Computed values

RbHgCl$_3$ (space group #221) | DFT-HSE06 | calculated minimum direct energy gap 2.19 eV
Sr$_3$BiO$_3$I$_3$ (space group #11) | DFT-HSE06 | calculated minimum direct energy gap 4.97 eV
ZnBe$_2$Se$_3$ (space group #36) | DFT-HSE06 | calculated minimum direct energy gap 4.15 eV
WBO$_4$ (space group #141) | DFT-r2SCAN | calculated minimum direct energy gap 1.21 eV